Calculated properties

RPBE on r2SCAN geometries predicts that interstitial Mn in Ta in P42/mnm (remark: not checked against measurements) has a Mn defect formation energy (reference: elemental bulk Mn) of 1.66 eV.
rev-vdW-DF2 predicts that the band of the torsion of OH bonded to Hf (one mode per cell) at the reacting site before the step Hf-O-H* + Zr(NMe2)4 → Hf-O-Zr(NMe2)3* + HNMe2 (earlier: HfCl4 binds at O-H and loses Cl as HCl, then H2O replaces the grafted group's Cl with OH, releasing HCl (three times)) on α-cristobalite SiO2(101) with 4.9 single silanols per nm² (1.6 nm² cell) (remark: not checked against measurements; less sure, as it couples to atoms that were held) has an integrated IR absorption intensity per cell, polarised along the surface normal of 18 km/mol.
PBEsol predicts that a free-standing wire, 0.83 nm across and running along [111], of Co in #225 (temperature 300 K, axial current flow, 31 atoms in the 1D unit cell) (remark: not checked against measurements; a lower magnetic state may have been missed) has a ballistic conductance at -0.2 eV relative to the Fermi level of 5.33 G₀, a ballistic conductance at -0.1 eV relative to the Fermi level of 4.55 G₀, a ballistic conductance at +0.1 eV relative to the Fermi level of 4.49 G₀ and a ballistic conductance at +0.2 eV relative to the Fermi level of 4.34 G₀.
B3LYP-D4/C-PCM with no outer waters gives the [Hf(C3H4O3)(H2O)6]²⁺ complex in water (dodecahedral, singlet, ligand bound by 1 alcohol O and 1 carboxyl O; ligand, in any protonation state: L-lactate) a harmonic wavenumber of the highest-frequency mode of 3819 cm⁻¹.
PBEsol gives the band of the antisymmetric C-H stretch of CH3 bonded to N (the highest in wavenumber of 3 such; 2 modes per cell) at the reacting site after the step Ti(NMe2)4 → Ti(NMe2)3* + NMe2* on bare iridium (111) substrate (simulation cell of 1.0 nm²) (remark: the product may have lower forms) a mean bond length ⟨r⟩ of the stretching bonds of 1.100 Å.
ωB97M-V/C-PCM//B3LYP-D4 gives the oxidation of the Ge–H bond in the SiGe cluster model Ge(GeH3)(SiH3)2–H by HO2⁻ in water (concerted oxidation with 3 additional explicit waters, etchant concentration 1 mol L⁻¹) (remark: this method missed its lab check; the change with temperature is unreliable; probably too high, as this functional overestimates saddles with a long O-O bond; ωB97M-V's barriers for Ge and SiGe are far above those from measured etch rates) a decadic logarithm of the Eyring–Polanyi rate per bond in s⁻¹ at 80 °C with etchant at 1 mol dm⁻³ of -9.1.
HSE06 ΔSCF on r2SCAN geometries gives an O atom (neighbours In at 2.10 Å (which has 5 O), In at 2.15 Å (3 O), In at 2.20 Å (6 O); 3.15 Å from the defect) at an O vacancy (charge 0; the missing O was bonded to 3 In; nearest metals In at 1.6 Å, In at 2.0 Å, In at 2.4 Å, Zn at 3.1 Å and In at 3.5 Å) in amorphous indium-zinc oxide (2:1 In:Zn) (remark: not checked against measurements; a learned potential made the glass) a core-electron binding energy shift ΔCEBE of O 1s from the O mean in the defect-free film of -0.18 eV.
RPBE on rescaled rev-vdW-DF2 geometries gives Ga_Sc in ScSi(010) (Sc termination, depth 4.8 Å) (c < a < b setting) (remark: the same calculation in rev-vdW-DF2 missed its lab check on pure metals; run without spin, though it may be magnetic) an energy change on replacing one scandium atom with gallium drawn from gaseous GaH3 less 3/2 H2, the removed atom going to solid scandium of 1.57 eV.
rev-vdW-DF2 predicts that Al(CH3)2Cl* → Al(CH3)2* + Cl* on F-precovered Al/Ir-terminated IrAl(110) (9.8 F/nm²) (A = 1.02 nm²) (remark: the layer has a lower arrangement that the search missed; the saddle has no imaginary mode on a rigid slab; the surface itself rearranges; the layer rearranges into a higher form than its reference, and a lower one may exist; the search may have missed a lower arrangement of the layer; may include a further rebuilding of the surface) has a breaking Al-Cl bond distance at the TS of 3.54 Å, a net QTAIM charge on the adsorbate in the transition state of 0.87 e and a zero-point energy correction to the forward activation energy of 0.01 eV.
harmonic transition-state theory on RPBE//rev-vdW-DF2 gives the reaction HCOOH* → HCOO* + H* on Mo(110) precovered with 2.9 (CH3)3CN per nm² (1.75 nm² cell) (remark: any barrier to entering the layer is left out) a log10 γ (reaction probability per gas-phase collision with the surface, no blocking by the layer, 300 °C) of -8.4.
LAK on r2SCAN geometries gives a Ga atom (bonded to 5 O at 1.89 to 1.98 Å) in amorphous gallium-zinc oxide (2:1 Ga:Zn) (melt-quench model no. 3, without defects) (remark: such values missed their lab check; a learned potential made the glass; the sign means little, as η is near 1) a ⁷¹Ga C_Q of 7.2 MHz.
r²SCAN gives an O atom (neighbours Ga at 1.86 Å (which has 4 O), Ga at 1.93 Å (3 O), Ga at 1.94 Å (5 O); 2.71 Å from the defect) at an O vacancy holding one H (charge 0; as H on metal; the missing O was bonded to 2 Ga and 1 Zn; nearest metals Ga at 1.6 Å, Zn at 2.1 Å, Ga at 2.8 Å, Ga at 3.1 Å and Ga at 3.2 Å) in amorphous gallium-zinc oxide (5:1 Ga:Zn) (remark: a learned potential made the glass; this form is never the stable one in HSE06) a local s spin magnetization inside the PAW sphere of 0.011 electrons and a n_p↑ − n_p↓ within the atomic PAW sphere of 0.059 electrons.
LAK ΔSCF on r2SCAN geometries predicts that an O atom (neighbours Ga at 1.85 Å (which has 4 O), Zn at 2.04 Å (3 O), In at 2.18 Å (5 O), Zn at 2.43 Å (5 O); 3.59 Å from the defect) at an O vacancy with one H 3.5 Å away (charge -1; as H on metal; the missing O was bonded to 2 In and 1 Zn; the metals nearest to the vacant site are In at 1.6 Å, Zn at 1.7 Å, Zn at 1.8 Å, In at 3.6 Å and Zn at 4.0 Å) in amorphous In-Ga-Zn oxide (In:Ga:Zn = 2:1:2) (remark: not checked against measurements; a learned potential made the glass; metals trap two of the electrons, and in HSE06 such forms are almost never as stable as charge +1; without the cell's charged background, about 0.2 eV higher per unit of positive charge) has a core-electron binding energy shift ΔCEBE of O 1s from the O mean in the defect-free film of -0.04 eV.
r2SCAN+rVV10 predicts that the reaction O-ZnCl* + H2O → O-Zn(OH)* + HCl (co-reactant's ligand exchange; following O-H* + ZnCl2 → O-ZnCl* + HCl; the grafted Zn is bonded to one O and two OH of the surface) on hydroxylated beta-Ga2O3 (010) surface with 5.8 terminal and 5.8 bridging OH groups per square nanometre (surface supercell of 1.37 nm²) (remark: not checked against measurements; the reference surface relaxed to a lower form) has an E_ads before reaction (negative = bound) of -0.88 eV, an E_rxn (separated products vs. separated reactants) of 0.92 eV, an energy of reaction from isolated reactants to isolated products, at the best site identified of 0.74 eV, a reaction energy ΔE, separated reactants → adsorbed products (before desorption) of 0.64 eV and a desorption energy of the gas-phase product of 0.28 eV.
r2SCAN molecular dynamics gives one impact of a neutral 25 eV Ar atom on initially bare monoclinic HfO2(-111), after adding 10.7 HF per nm² (normal incidence, impact parameters 1.26 Å to H (0.3 Å deep) and 1.79 Å to F (0.2 Å deep), slab at 0 K, depth measured from the topmost host atom, positive inward) (remark: one trajectory, not a mean) a distance from the projectile to the nearest atom at 35.8 fs of 1.69 Å, a distance from the projectile to the nearest atom at 44.8 fs of 1.96 Å, a distance from the projectile to the nearest atom at 84.7 fs of 2.18 Å, a distance from the projectile to the nearest atom at 118.7 fs of 2.60 Å, a distance from the projectile to the nearest atom at 134.4 fs of 2.82 Å and a distance from the projectile to the nearest atom at 166.2 fs of 3.27 Å.
r²SCAN gives an O atom (bonded to 3 Ga; 3.93 Å from the defect) at interstitial H (charge -1; as a hydroxyl; nearest metals Ga at 2.3 Å, Ga at 2.5 Å, Ga at 2.6 Å, Ga at 2.7 Å and Ga at 2.7 Å) in amorphous In-Ga oxide (In:Ga = 1:5) (remark: not checked against measurements; a learned potential made the glass; metals trap two of the electrons, and in HSE06 such forms are almost never as stable as charge +1; includes a lasting rearrangement of the glass; without the cell's charged background, about 0.2 eV higher per unit of positive charge; with the core hole its sign may differ) an initial-state O 1s binding energy relative to the average for oxygen in the defect-free film of 0.36 eV and an initial-state ΔBE(O 1s) vs. the same atom without the defect of -0.36 eV.
PBEsol on HSE06 geometries predicts that the manganese–phosphorus complex (Mn_Ga–P_N) in wurtzite GaN in #186 (charge +2, spin 1, about C3v symmetry, nucleus: Ga with 4 N at 1.93 to 1.95 Å, 5.77 Å from the atom with the most spin, mean of 6 alike) has a C_Q(⁶⁹Ga) of -5.83 MHz and a site spin magnetisation (Voronoi-cell integration) of 0.001 electrons.
DD-PBE0 on HSE06 geometries gives the boron–vacancy complex (B_Ga–v_Ga) in zinc-blende GaAs in #216 (charge -1, spin 1, about Cs symmetry, nucleus: As with 4 Ga at 2.45 to 2.48 Å, 4.07 Å from the atom with the most spin, mean of 2 alike) a quadrupole coupling constant e²qQ/h of ⁷⁵As of 11.7 MHz and a site spin magnetisation (Voronoi-cell integration) of 0.042 electrons.
r²SCAN predicts that a Zn atom (bonded to 4 O; 3.49 Å from the defect) at an O vacancy with one H 3.5 Å away (charge -1; as H on metal; the missing O was bonded to 1 In and 3 Zn; the metals nearest to the vacant site are Zn at 1.5 Å, Zn at 2.0 Å, Zn at 2.1 Å, In at 2.1 Å and In at 3.5 Å) in amorphous In-Zn oxide (In:Zn = 1:3) (remark: such values missed their lab check; a learned potential made the glass; it may ionize in a larger cell; metals trap two of the electrons, and in HSE06 such forms are almost never as stable as charge +1) has a ⁶⁷Zn quadrupole coupling constant (C_Q) of 20.3 MHz and a η (EFG) of 0.50.
harmonic transition-state theory on rev-vdW-DF2 gives the reaction Ir(acac)(CO)* → Ir(CO)* + acac* on Si-terminated IrSi(011) (axes b < a < c) (acac: acetylacetonate) (remark: this method missed its lab check on barriers; DFT didn't follow the whole path) a base-10 logarithm of the forward reaction rate constant in s⁻¹ at 200 °C of 10.2, a base-10 logarithm of the forward reaction rate constant in s⁻¹ at 300 °C of 10.9, a base-10 logarithm of the forward reaction rate constant in s⁻¹ at 400 °C of 11.4 and a log10 k_b (s⁻¹ per site, unit coverages) at 300 °C of 12.7.
harmonic transition-state theory on RPBE//rev-vdW-DF2 gives the reaction Hacac* → acac* + H* on Al/Cu-terminated θ-CuAl2(101) (Hacac: acetylacetone (enol), acac: acetylacetonate) a log10 k_b (s⁻¹ per site, unit coverages) at 300 °C of -0.5 and a common logarithm of the reaction probability per molecule striking the surface from the gas at 300 °C of -8.0.
r2SCAN with semicore states predicts that an O atom (bonded to 3 In and 1 Zn at 1.92 to 2.34 Å) in a-InGaZnO (In:Ga:Zn = 3:1:1) (melt-quench model no. 5, without defects) (remark: such values missed their lab check; a learned potential made the glass) has an oxygen-17 quadrupolar coupling C_Q of 1.64 MHz.
rev-vdW-DF2 gives the reaction SiHCl2* → SiHCl* + Cl* on Si-terminated tetragonal MoSi2(112) (remark: this method missed its lab check; no saddle, as the path falls straight to the products) a barrier along the proposed path, relative to the adsorbed reactant of 0.21 eV.
HISS gives Al replacing Hf near the interface of an amorphous HfO2 layer on amorphous Al2O3 (site in the amorphous HfO2 film, 5.5 Å off interface 2, CN = 6 (O)) (remark: one site in one model; involves a charge at which the stack's own anions bond to each other; the same calculation in HSE06 missed its lab check) an effective electron correlation energy, U_eff, of the defect in charge state 0 of -0.78 eV.